- diniobium nitride (Nb$_{2}$N) in P$\bar{3}$1m, H interstitial (H$_{\mathrm{i}}$), at 1 bar H$_{2}$, assuming no compound formation: r2SCAN (remark: not checked against measurements) log10 of the solubility in H atoms per host atom (100 °C) -2.8, log10 of the solubility in H atoms per host atom (400 °C) -3.3, log10 of the solubility in H atoms per host atom (800 °C) -3.4
- process NI$_{2}$(g) + e⁻ → NI(g) + I⁺(g) + 2e⁻: B2GP-PLYP-D3(BJ)//ωB97X-D3(BJ) (remark: not checked against measurements) thermochemical threshold energy at 0 K 11.54 eV
- polar dissociation of an isolated WF$_{2}$Cl$_{4}$ molecule to WFCl$_{4}$⁺ and F⁻ by electron impact: B2GP-PLYP-D3(BJ)//ωB97X-D3(BJ) (remark: not checked against measurements) thermochemical threshold energy at 0 K 9.11 eV
- MoO(C$_{2}$H$_{4}$)F$_{3}$ on the (110) surface of molybdenum: rev-vdW-DF2 net Bader charge on the adsorbate -2.18 e, work function change on adsorption (one adsorbate per 1.12 nm²) 0.36 eV, highest harmonic wavenumber of the adsorbate 3004 cm-1
- isolated neutral Si–Bi atom pair, energy: CM frame, scattering: classical, potential: repulsive part, state: lowest found: scalar-relativistic MP2 (remark: not checked against measurements) momentum-transfer cross section (at 100 eV) 4.37 Å², momentum-transfer cross section (at 300 eV) 2.67 Å², momentum-transfer cross section (at 1000 eV) 1.42 Å²
- silicon (Si), C–Bi defect pair (C$_{\mathrm{Si}}$–Bi$_{\mathrm{Si}}$), charge -1, Cs but nearly C3v symmetry, atom: the defect's C, with 3 Si as neighbours: r2SCAN single-atom (Einstein) wavenumber (stiffest axis, with all other atoms held) 694 cm-1, single-atom (Einstein) wavenumber (middle axis, with all other atoms held) 672 cm-1, single-atom (Einstein) wavenumber (softest axis, with all other atoms held) 287 cm-1
- CuAu-ordered AlGaAs$_{2}$, Pb at the Ga position (Pb$_{\mathrm{Ga}}$), atomically ordered alloy: r²SCAN with HSE06 band edges (remark: this method missed its lab check on levels) zero phonon line (hole capture at charge 0) 1.26 eV, relaxation energy (hole capture at charge 0) 0.19 eV, mean phonon energy (hole capture at charge 0) 26 meV, lower bound on the Huang Rhys factor (hole capture at charge 0) 7.1, classical barrier to nonradiative capture (hole capture at charge 0) 1.56 eV, emission width at 300 K (hole capture at charge 0) 0.24 eV
- low-density a-InGaZnO$_{4}$ (ρ = 4.75 g/cm³), O atom (bonded to 2 In and 1 Ga; 3.82 Å from the defect) at interstitial H (charge +1; as a hydroxyl; nearest metals Zn at 2.4 Å, In at 2.5 Å, Zn at 2.8 Å, Zn at 2.9 Å and Ga at 3.2 Å): r2SCAN (remark: not checked against measurements; a learned potential made the glass; includes a lasting rearrangement of the glass; without the cell's charged background, about 0.2 eV higher per unit of positive charge; with the core hole its sign may differ) initial-state O 1s binding-energy shift (relative to its element's mean in the defect-free film) 0.11 eV, initial-state O 1s binding-energy shift (relative to the same atom without the defect) -0.08 eV
- gaseous MgCl(NCO), name: chloro(isocyanato)magnesium: binary-encounter-Bethe (BEB) theory on Hartree-Fock orbitals with an ωB97M-V threshold (remark: not checked against measurements) total electron-impact ionization cross section at 12 eV 0.201 Å², total electron-impact ionization cross section at 15 eV 1.33 Å², total electron-impact ionization cross section at 20 eV 3.45 Å², total electron-impact ionization cross section at 30 eV 6.53 Å², total electron-impact ionization cross section at 50 eV 9.09 Å², total electron-impact ionization cross section at 70 eV 9.68 Å²
- gas-phase reaction SiH3(NHMe) → SiH4 + HN=CH2: CCSD(T)//PBE0-D3(BJ) (remark: not checked against measurements) reaction enthalpy at 298 K 143.7 kJ/mol
- a-SiO$_{2}$, one triplet O2 molecule, at rest in the lowest-energy site of one cell, centered 3.03 Å from the nearest atom of the pristine glass, shortest O–O contact 3.00 Å: r²SCAN+rVV10 (remark: a learned potential made the glass; the search can miss sites where the gas takes an electron or reacts) harmonic wavenumber of the guest with the glass held still (highest mode) 1630 cm-1, harmonic wavenumber of the guest with the glass held still (2nd highest mode) 110 cm-1, harmonic wavenumber of the guest with the glass held still (3rd highest mode) 100 cm-1, harmonic wavenumber of the guest with the glass held still (4th highest mode) 70 cm-1, harmonic wavenumber of the guest with the glass held still (5th highest mode) 50 cm-1
- dissociative electron attachment to gas-phase MoO$_{2}$Br yielding MoO$_{2}$⁻ + Br: ωB97M-V//ωB97X-D3(BJ) (remark: not checked against measurements) thermochemical threshold energy at 0 K 1.74 eV
- gaseous TiF(OH)2, name: fluorodihydroxotitanium: ωB97M-V//ωB97X-D3(BJ) Ti 3d share of the extra electron's orbital in the relaxed anion 63 %, Ti 4s share of the extra electron's orbital in the relaxed anion 31 %, root-mean-square radius of the extra electron's orbital in the relaxed anion 1.7 Å
- an isolated pair of neutral Ru and Xe atoms, lowest electronic state found, relative to the separate atoms: scalar-relativistic CCSD(T) (remark: not checked against measurements) interaction energy (2.6 Å apart) 0.434 eV, interaction energy (2.8 Å apart) 0.167 eV, interaction energy (3 Å apart) 0.052 eV, interaction energy (3.25 Å apart) -0.006 eV
- gas-phase reaction Ir(iPr-amd)(CO)2 → Ir(iPr-amd)(CO) + CO, iPr-amd: N,N'-diisopropylacetamidinato: a collision-limit estimate on PBE0-D3(BJ) (remark: not checked against measurements) log10 of an upper bound on the high-pressure rate constant in s⁻¹ (200 °C) -14.5, log10 of an upper bound on the high-pressure rate constant in s⁻¹ (300 °C) -8.8, log10 of an upper bound on the high-pressure rate constant in s⁻¹ (400 °C) -4.8
- an isolated pair of neutral F and Hg atoms, lowest electronic state found, relative to the separate atoms: scalar-relativistic PBE0 (remark: not checked against measurements) interaction energy (1.2 Å apart) 30.05 eV, interaction energy (1.3 Å apart) 17.36 eV, interaction energy (1.4 Å apart) 9.464 eV, interaction energy (1.5 Å apart) 4.626 eV, interaction energy (1.6 Å apart) 1.729 eV, interaction energy (1.8 Å apart) -0.865 eV
- amorphous oxide with a metal composition of In:Ga:Zn = 4:1:1, Ga atom (bonded to 5 O; 3.69 Å from the defect) at an O vacancy (charge +2; the missing O was bonded to 2 In and 2 Zn; nearest metals In at 2.0 Å, Zn at 2.4 Å, In at 2.7 Å, Zn at 2.8 Å and In at 3.4 Å): r2SCAN (remark: such values missed their lab check; a learned potential made the glass; includes a lasting rearrangement of the glass) quadrupole coupling C_Q of ⁷¹Ga 19.2 MHz, field-gradient asymmetry η 0.63
- perovskite LaScO3, (111) film at 0% biaxial strain, space group P21/c, pseudocubic axes a ≤ b ≤ c: LDA (remark: not checked against measurements; functionals give different space groups) lattice constant a 3.974 Å, lattice constant b 4.009 Å, lattice constant c 4.009 Å, volume per formula unit 63.87 Å³, mean bond angle at the anions that join octahedra 148.4 degrees, largest deviation of a cell angle from 90° 0.5 degrees
- vacuum-separated Hf$_{0.5}$Zr$_{0.5}$O$_{2}$ (001) slab containing 6 cation planes and constructed from the tetragonal structure (space group P42/nmc), indexing cell: 3.6 × 3.6 × 5.2 Å, cation order: alternating Hf/Zr planes, H$_{2}$O coverage: 2 per 26 Å² cell on each face: r²SCAN+rVV10 (remark: not checked against measurements; it may have no barrier to the lower form; only metastable) mean bond length of O bound to 2 cations (at the surface) 2.00 Å, mean Bader charge of O bound to 2 cations (at the surface) -1.26 e, mean bond length of O bound to 3 cations (at the surface) 2.12 Å, mean Bader charge of O bound to 3 cations (at the surface) -1.34 e, mean bond length of O bound to 4 cations (at the surface) 2.19 Å, mean Bader charge of O bound to 4 cations (at the surface) -1.34 e
- isolated neutral Mo–Cd atom pair, lowest electronic state found, classical scattering, repulsive part of the potential, Mo projectile on a stationary Cd target, lab-frame energy: scalar-relativistic r²SCAN (remark: not checked against measurements) nuclear stopping cross section (at 185 eV) 473 eV Å², nuclear stopping cross section (at 556 eV) 885 eV Å², nuclear stopping cross section (at 1854 eV) 1690 eV Å², nuclear stopping cross section (at 5561 eV) 2750 eV Å²
- pseudomorphic Pd overlayer on bare WC(0001)-W, θ = 2 ML: r²SCAN+rVV10 work function 5.30 eV, shortest distance from the first layer to substrate W 2.68 Å, Bader charge per atom of the first layer -0.30 e, magnitude of the top layer's Hirshfeld spin moment per atom 0.00 μB, top layer's d-band centre relative to the Fermi level -1.52 eV
- hydroxylated wurtzite ZnO(0001), with 5.6 bridging OH per nm², Ga atom (in C2H6GaO; bonded to O and C, and to 2 O of the surface) of the adsorbed product of the step O-GaEt2* + H2O → O-GaEt(OH)* + C2H6 (earlier: GaEt3 binds at O-H and loses Et as C2H6), coverage 0.92 per nm²: r²SCAN on r²SCAN+rVV10 geometries (remark: the slab has an unscreened polarization field; the product may have lower forms) Bader charge of Ga (ground state) 1.67 e, Bader charge of Ga (with the core hole, counting its charge) 2.00 e, adsorbate's gain of Bader electrons with the core hole (which overstates the charge transfer) 0.34
- gas-phase reaction Al(N(CH3)2)2(acac) → Al(N(CH3)2)2(CH3) + CH3C(O)CHCO, acac: acetylacetonate: RPBE//PBE0-D3(BJ) (remark: not checked against measurements) reaction enthalpy at 298 K 253.9 kJ/mol
- free-standing TiO$_{2}$ in the rutile structure (P42/mnm, (110) slab, thickness = 4 cation layers), both in-plane lattice parameters strained by +2%, bare faces: r²SCAN+rVV10 (remark: not checked against measurements) effective coordination number in cation layer 1 (counted from the surface, mean of both faces) 4.9, effective coordination number in cation layer 2 (counted from the surface, mean of both faces) 5.3
- adlayer of CO on the Al-terminated (100) surface of RuAl, 1.07 nm² of surface per periodic cell: optB88-vdW//rev-vdW-DF2 (remark: not checked against measurements) mean adsorption energy per adsorbate (negative if bound) (0.9 per nm²) -0.87 eV, mean adsorption energy per adsorbate (negative if bound) (5.6 per nm²) -0.89 eV, mean adsorption energy per adsorbate (negative if bound) (7.4 per nm²) -0.90 eV, mean adsorption energy per adsorbate (negative if bound) (11.2 per nm²) -0.87 eV, mean adsorption energy per adsorbate (negative if bound) (13.0 per nm²) -0.73 eV, mean adsorption energy per adsorbate (negative if bound) (14.9 per nm²) -0.57 eV
- bare Cu(111), C atom (bonded to 3 H and N; one of 2 alike) of intact adsorbed 1,3-dimethylimidazol-2-ylidene, coverage 1.14 per nm²: RPBE ΔSCF on r²SCAN+rVV10 geometries (remark: its lab check passed, but had no case like this; the hole is probably overscreened in this small cell) core-level C 1s binding energy (from the Fermi level, calibrated to one measured line) 286.21 eV
- clean Ru(0001), one impact of a neutral 35 eV Ar atom, incident along the normal, aimed at a point 0.1 Å from the middle of the widest gap between the top atoms, on a line that passes 1.46 Å from Ru at the top and 1.58 Å from Ru at the top, slab at 0 K: r²SCAN molecular dynamics (remark: not checked against measurements; one trajectory, not a mean) kinetic energy of the reflected Ar 2.24 eV, share of its energy that the reflected Ar keeps 6.4 %, exit angle of the reflected Ar (from the normal) 1 degrees, scattering angle of the reflected Ar (from its incident direction) 179 degrees
- rhodium (Rh) in Fm$\bar{3}$m, free-standing (111) nanofilm (thickness 0.66 nm), 3 atomic layers thick, top surface covered by an ordered hydrogen overlayer at 8 atoms nm⁻²: r2SCAN (remark: magnetic here, unlike the bulk, perhaps spuriously) relaxed interlayer spacing (layers 1 and 2 from the top) 2.186 Å, relaxed interlayer spacing (layers 2 and 3 from the top) 2.158 Å
- the gas-phase protolysis InCl3 + HI → InCl2I + HCl: r²SCAN-D4//ωB97X-D3(BJ) reaction enthalpy at 298 K -30.2 kJ/mol
- gas-phase reaction Si(CH3)2(N(CH3)2)2 + Si(O)(OSiH3)3 → Si(CH2)(CH3)(N(CH3)2)2 + Si(OH)(OSiH3)3, second reactant: a molecular model of a non-bridging oxygen, which is an Si-O radical; surface modeled: silica: PBE0-D3(BJ)//ωB97X-D3(BJ) (remark: not checked against measurements) reaction enthalpy at 298 K -85.4 kJ/mol
- amorphous oxide with a metal composition of In:Ga:Zn = 2:2:1, Ga atom (bonded to 4 O; 3.67 Å from the defect) at interstitial H (charge -1; as H on metal; nearest metals Zn at 1.8 Å, In at 1.8 Å, Ga at 2.5 Å, Ga at 3.1 Å and In at 3.2 Å): LAK on r²SCAN geometries (remark: such values missed their lab check; a learned potential made the glass; usually not the lowest form at this charge) quadrupole coupling C_Q of ⁷¹Ga 13.6 MHz
- aqueous cleavage of the Si-H bond of SiH(SiH3)2-H (a cluster model of silicon) by HO2⁻ (keeping its O-O bond), 3 additional explicit H₂O, etchant at 1 mol L⁻¹, associative reaction path: r²SCAN-D4/SMD//B3LYP-D4 (remark: this method missed its lab check) Gibbs energy of the reactant complex relative to the separated reactants (25 °C) 23.3 kJ/mol, Gibbs energy of the first transition state relative to the separated reactants (Si-O forms, 25 °C) 29.4 kJ/mol, Gibbs energy of the intermediate relative to the separated reactants (adduct, 25 °C) 21.1 kJ/mol, Gibbs energy of the second transition state relative to the separated reactants (Si-H breaks and H transfer, 25 °C) 55.4 kJ/mol, Gibbs energy of the product complex relative to the separated reactants (25 °C) -38.2 kJ/mol